Simulation summary

Within B3LYP-D4/C-PCM, the intermediate in the aqueous cleavage of the Si-O bond of Si(CH=CH2)(OH)2-OSiH3 (a cluster model of a low-k film or a silane's monolayer) by HF2⁻ (3 further explicit waters, etchant at 1 mol/L, associative path; at this point: adduct) is found to have a r(Si–O_leaving) of 1.727 Å, a Si–F bond distance (new bond) of 1.823 Å and an angle θ between the newly formed bond and the bond to the leaving group (LG) of 174 degrees. Within B3LYP-D4/C-PCM, the third transition state in the aqueous cleavage of the Si-O bond of SiF3-OSO2OH (a cluster model of SiO2 in sulfuric acid) by OH⁻ (3 further explicit waters, etchant at 1 mol/L, associative path; at this point: Si-O breaks) is found to have a r(Si–O_leaving) of 2.285 Å and an imaginary frequency (absolute value) of 52 cm^-1. Within ωB97X-D3(BJ), the gas-phase reaction Si(OCH3)3(CH2CH2CH3) + cyclo[NHSiH2NHSiH2] → Si(OCH3)2(CH2CH2CH3)(cyclo[NSiH2NHSiH2]) + CH3OH (second reactant: a molecular model of a silazane ring of two Si; surface modeled: silicon nitride) is found to have a reacting Si-O bond length in reactant 1 of 1.64 Å, a MBO(Si–O) for the reacting bond in the first reactant of 1.21 and a q_Hirshfeld(Si) in the first reactant of 0.51 e. Within B3LYP-D4/C-PCM, the first intermediate of Si–O bond scission in SiF3-OSi(OSiH3)3 (SiO2 cluster model) by aqueous HF2⁻ (3 further explicit waters, etchant at 1 mol/L, associative path; at this point: adduct) is found to have a r(Si–O_leaving) of 1.654 Å. the first transition state in the aqueous cleavage of the Si-O bond of Si(OH)3-OZr(OH)3 (a cluster model of a silicate of Zr) by HF with H3O⁺ (3 further explicit waters, etchant at 1 mol/L, its parts already together, associative path; at this point: Si-F forms) was studied in B3LYP-D4/C-PCM, where its r(Si–O_leaving) equals 1.634 Å, its imaginary frequency (absolute value) equals 176 cm^-1, its forming Si–F bond distance equals 2.159 Å and its angle between the incoming and leaving groups at the reaction center equals 84 degrees. Within ωB97X-D3(BJ), the transition state of the gas-phase ligand exchange Ir(acac)(CO)2 + SiH2I2 → IrI(CO)2 + SiH2IOC(CH3)(CHC(CH3)(O)) (singlet path, step 1 of 2; acac: acetylacetonate) is found to have a separation of the silicon and oxygen atoms between which the reaction forms a bond of 2.00 Å and a MBO of the Si–O bond that forms in the reaction of 0.42. the third transition state in the aqueous cleavage of the Si-O bond of Si(OSiH3)(OH)2-OSiH3 (a cluster model of SiO2) by two HF (3 further explicit waters, etchant at 1 mol/L, its parts already together, associative path; at this point: Si-O breaks) was studied in B3LYP-D4/C-PCM, where its r(Si–O_leaving) equals 2.232 Å and its imaginary frequency (absolute value) equals 128 cm^-1. the third transition state in the aqueous cleavage of the Si-O bond of Si(CH2SiH3)(OH)2-OSiH3 (a cluster model of a low-k film or a silane's monolayer) by HF (3 further explicit waters, etchant at 1 mol/L, associative path; at this point: Si-O breaks) was studied in B3LYP-D4/C-PCM, where its r(Si–O_leaving) equals 2.416 Å and its imaginary frequency (absolute value) equals 87 cm^-1. the first transition state in the aqueous cleavage of the Si-O bond of Si(OH)2-O in the ring Si(OH)2O(Si(OH)2O) (a cluster model of strained SiO2) by OH⁻ (3 further explicit waters, etchant at 1 mol/L, associative path; at this point: Si-O forms and 2 H transfers) was studied in B3LYP-D4/C-PCM, where its r(Si–O_leaving) equals 1.795 Å, its imaginary frequency (absolute value) equals 861 cm^-1, its forming Si–O bond distance equals 1.975 Å and its angle between the incoming and leaving groups at the reaction center equals 169 degrees. the second intermediate in the aqueous cleavage of the Si-O bond of SiH(OSiH3)2-OSiH3 (a cluster model of hydrogen silsesquioxane) by acid hydrolysis with H3O⁺ (3 further explicit waters, etchant at 1 mol/L, associative path; at this point: adduct) was studied in B3LYP-D4/C-PCM, where its r(Si–O_leaving) equals 1.970 Å. Within B3LYP-D4/C-PCM, TS1 for Si–O bond cleavage in SiF3-OSi(OH)3 (SiO2 cluster model) by aqueous HF2⁻ (3 further explicit waters, etchant at 1 mol/L, associative path; at this point: Si-F forms and H transfer) is found to have a r(Si–O_leaving) of 1.592 Å, an imaginary frequency (absolute value) of 143 cm^-1, a forming Si–F bond distance of 2.298 Å and an angle between the incoming and leaving groups at the reaction center of 83 degrees. Within B3LYP-D4/C-PCM, the fifth transition state in the aqueous cleavage of the Si-O bond of Si(OH)F2-OSiH3 (a cluster model of SiO2) by two HF (3 further explicit waters, etchant at 1 mol/L, its parts already together, associative path; at this point: H transfer) is found to have a r(Si–O_leaving) of 1.816 Å and an imaginary frequency (absolute value) of 506 cm^-1.